First-principles data

## AgIn<sub>4</sub> in I4/mmm
DFT-HSE06 results
remark: doubtful
DOS within ~0.4 eV of E<sub>F</sub>: 0.325 states/eV per atom

## Ga3AlN2As2 in Pm, neutral Li interstitial, 32-atom cell
DFT-HSE06 results
DOS within ~0.4 eV of E<sub>F</sub>: 0.087 states/eV per atom